First-principles data

The neutral Te vacancy in SnCsSbTe3 (P2_1/m) (under tellurium-rich conditions) was studied in r2SCAN+rVV10, where its formation energy equals 1.69 eV.

Within the study of a defect (r2SCAN, against HSE06's band edges), Ti incorporated on the Bi sublattice in orthorhombic bismuth orthotantalate is found to have a defect's formation energy in mid-gap, under the growth that favours it of 1.42 eV.

Within DFT (PBEsol), the (111) face of CuPSe (Pnma) is found to have a surface energy of 0.50 J/m².

Nb8CrPr7O32 (C2) was studied in r2SCAN meta-GGA, where its formation energy equals -3.27 eV per atom.

Within r2SCAN+rVV10, Sc5Se7 (C2/m) is found to have an elongation of the equilibrium shape of 1.02, a flatness of the equilibrium shape of 1.211, a share of the equilibrium shape on its main form of face of 38 %, a mean surface energy of the equilibrium shape of 0.67 J/m², a formation energy of a 5 nm particle of -1.796 eV per atom and a sphericity of the equilibrium shape of 0.89.

silicon monoselenide (SiSe) (Cmc2_1) was studied in HSE06 hybrid DFT, where its calculated least direct gap equals 1.13 eV and its calculated band gap with spin-orbit coupling equals 1.01 eV.

Bi3Te (Pmm2) was studied in r2SCAN+rVV10, where its formation energy equals -0.03 eV per atom.

Within r2SCAN+rVV10, barium trisulfide (BaS3) (P-42_1m) is found to have a density-of-states mass of the electrons of 1.34 mₑ, a density-of-states mass of the holes of 2.27 mₑ, an electrons' least distance to the next band, among the states near their edge of 0.07 eV, an electron mass in the lightest direction of 0.58 mₑ, an electron mass in the heaviest direction of 2.50 mₑ and a distance from the electrons' edge to the other spin's of 0.00 eV.

Within optB86b-vdW, NbU3C4 (Pm-3m) is found to have a formation energy of -0.33 eV per atom.

Interstitial Sc in In2Mo3O12 (Pbcn) was studied in r2SCAN meta-GGA, where its change of the cell's net moment with one Sc atom added equals 1 μB.

Within RPBE, the (101) face of fct PtCo is found to have an adsorption energy of H by RPBE of -0.27 eV, an adsorption energy of S by RPBE of -1.366 eV and an adsorption energy of H less that of S by RPBE of 1.09 eV.

Al3Zr5Mg (P6_3/mcm) was studied in r2SCAN meta-GGA, where its density equals 5.12 g/cm³, its energy above competing phases equals 16 meV/atom, its cohesive energy equals 4.94 eV/atom and its states at Fermi level equals 0.76 per eV per atom.

The (110) face of Sn16Be15MgP32 (P-4) was studied in r2SCAN meta-GGA, where its surface energy equals 0.97 J/m².

yttrium oxytelluride (Y2O2Te) (I4/mmm) was studied in HSE06 hybrid DFT, where its calculated band gap equals 1.67 eV.

Within r2SCAN+rVV10, Na in an interstitial position in HgMgSeS (R3m) (remark: may include the filling of a band) is found to have a binding energy of one added Na atom of 0.00 eV and a voltage for one added Na atom of 0.00 V.

The (112) face of Co2FeMn (P4/mmm) was studied in r2SCAN meta-GGA, where its work function equals 4.11 eV.